Calculated properties

According to r2SCAN meta-GGA, a neutral Ga-on-Rh antisite in RhCoZnGa (F-43m) (32-atom cell) has a DOS within ~0.4 eV of E_F of 0.382 states/eV per atom. At the r2SCAN meta-GGA level, a neutral palladium-on-scandium antisite defect (PdSc) in Sc3Rh2PdGa3 (P31m) (periodic cell with 27 atoms) shows a DOS within ~0.4 eV of E_F of 0.554 states/eV per atom. At the r2SCAN meta-GGA level, Y3Pd4Ga4 (C2/m) shows a DOS within ~0.4 eV of E_F of 0.517 states/eV per atom. At the r²SCAN+rVV10 level, a cadmium-on-vanadium substitution (Cd_V) in ordered VCl1.5Br1.5 (P-62m) (1/6 substitution) shows a DOS within ~0.4 eV of E_F of 0.453 states/eV per atom, a spin polarization near the Fermi level of 99.93 %, a total magnetization of the cell of 9 μB and a largest atomic spin magnetic moment of 1.948 μB. According to r2SCAN meta-GGA, LaPd4Sn2 (P4_2/mnm) has a DOS within ~0.4 eV of E_F of 0.553 states/eV per atom. According to mBEEF, a neutral palladium-on-silver antisite defect (PdAg) (13-fold site) in Pd2Ag7 (P-62m) (periodic cell with 27 atoms) has a DOS within ~0.4 eV of E_F of 0.295 states/eV per atom. According to HSE06 hybrid DFT, MgScNiCu (F-43m) has a DOS within ~0.4 eV of E_F of 0.523 states/eV per atom. At the optPBE-vdW level, a fluorine-on-boron substitution (FB) in AlB2-type NbB2 (1/16 substitution) shows a DOS within ~0.4 eV of E_F of 0.287 states/eV per atom. At the HSE06 hybrid DFT level, a neutral boron interstitial (B_i) in Pd4Ga3Ge (R3) (periodic cell with 32 atoms) shows a DOS within ~0.4 eV of E_F of 0.236 states/eV per atom. At the MS-B86bl level, CaIn3Bi2 (C2/c) shows a DOS within ~0.4 eV of E_F of 0.406 states/eV per atom. According to vdW-DF-C09, CrPtPd6 (P4/mmm) has a DOS within ~0.4 eV of E_F of 1.413 states/eV per atom, a spin polarization near the Fermi level of 30.21 % and a largest atomic spin magnetic moment of 2.849 μB. According to HSEsol, Ta2Nb10Sn3As (Pmmm) has a DOS within ~0.4 eV of E_F of 0.738 states/eV per atom. At the r2SCAN meta-GGA level, Hf2WAl2Ga (C2/m) shows a DOS within ~0.4 eV of E_F of 0.535 states/eV per atom, a modulus of rigidity (Hill average) of 102.7 GPa, a Hill-averaged Young's modulus of 252.5 GPa, a formation energy referenced to the R-3m phases of Hf2WAl3 and Hf2WGa3 of -10.12 meV per atom, a Poisson's ratio (Voigt–Reuss–Hill average) of 0.230 and a longitudinal wave speed c_L in a polycrystal of 5.239 km/s. According to AM05, KFeF3 (Pm-3m) has a DOS within ~0.4 eV of E_F of 0.651 states/eV per atom, a spin polarization near the Fermi level of -100 % and a largest atomic spin magnetic moment of 3.404 μB. As measured, it has an ordered moment of 4.4 μB (perovskite, for Fe, neutron diffraction). According to OFR2, La4Ag6CuNi (Fmm2) has a DOS within ~0.4 eV of E_F of 0.728 states/eV per atom. According to r²SCAN+SOC, Ta3Nb8 (C2/m) has a DOS within ~0.4 eV of E_F of 1.356 states/eV per atom. According to HSE06 hybrid DFT, Pd5PtCu4 (P2/m) (remark: doubtful: the k-mesh, or the interpolation on it, may be too coarse) has a DOS within ~0.4 eV of E_F of 0.614 states/eV per atom. According to HSEsol, YGaGe (P3m1) has a DOS within ~0.4 eV of E_F of 0.155 states/eV per atom. At the r2SCAN meta-GGA level, the neutral titanium vacancy (VTi) in ZrTi2AgN (P4/mmm) (periodic cell with 30 atoms) shows a DOS within ~0.4 eV of E_F of 0.793 states/eV per atom. According to r2SCAN meta-GGA, TiSiGe (Fdd2) has a DOS within ~0.4 eV of E_F of 0.336 states/eV per atom and a formation energy referenced to the Fddd phases of TiSi2 and TiGe2 of 25.59 meV per atom. At the vdW-DF-cx level, the neutral magnesium vacancy (VMg) (9-fold site) in BaMg5Ga2 (Immm) (periodic cell with 32 atoms) shows a DOS within ~0.4 eV of E_F of 0.438 states/eV per atom. At the BEEF-vdW level, Ca2Pt3AlGe4 (P-4m2) shows a DOS within ~0.4 eV of E_F of 0.414 states/eV per atom. At the DFT-LDA level, Ti3AlC (Pm-3m) shows a DOS within ~0.4 eV of E_F of 0.634 states/eV per atom. At the HSE06 hybrid DFT level, the neutral gallium vacancy (VGa) in Hf4ZnGaN2 (P-6m2) (periodic cell with 32 atoms) shows a DOS within ~0.4 eV of E_F of 0.342 states/eV per atom. At the DFT (PBEsol) level, a neutral zinc self-interstitial (Zn_i) in SrPd2Zn (C2/m) (periodic cell with 36 atoms) shows a DOS within ~0.4 eV of E_F of 0.339 states/eV per atom. According to HSE12, MgCu5 (F-43m) has a DOS within ~0.4 eV of E_F of 0.254 states/eV per atom. According to MS2, a neutral Mg-on-Al antisite in Mg3AlB8 (P6/mmm) (48-atom cell) has a DOS within ~0.4 eV of E_F of 0.174 states/eV per atom. According to DFT (PBEsol), the neutral ruthenium vacancy (VRu) (next to 3 Mo, 5 Ru and 4 W) in W3Mo3Ru7 (R3m) (periodic cell with 52 atoms) has a DOS within ~0.4 eV of E_F of 0.976 states/eV per atom. At the HSE06 hybrid DFT level, an iridium-on-palladium substitution (IrPd) in PdTe2 (P-3m1) (1/9 substitution) shows a DOS within ~0.4 eV of E_F of 0.331 states/eV per atom. At the DFT (PBEsol) level, a selenium-on-tellurium substitution (SeTe) (next to 3 Cr and 1 Mn) in Cr3Mn3Te8 (R-3m) (1/16 substitution) shows a DOS within ~0.4 eV of E_F of 0.713 states/eV per atom, a spin polarization near the Fermi level of -26.43 %, a total magnetization of the cell of 44.74 μB and a largest atomic spin magnetic moment of 4.079 μB. At the DFT (PBEsol) level, the neutral silver vacancy (VAg) in Ag2Cu7 (P-31m) (periodic cell with 27 atoms) shows a DOS within ~0.4 eV of E_F of 0.287 states/eV per atom. According to r2SCAN meta-GGA, Ti2CrCoPt2Al2 (P-4m2) (remark: doubtful) has a DOS within ~0.4 eV of E_F of 0.380 states/eV per atom, a spin polarization near the Fermi level of 85.77 % and a largest atomic spin magnetic moment of 1.594 μB.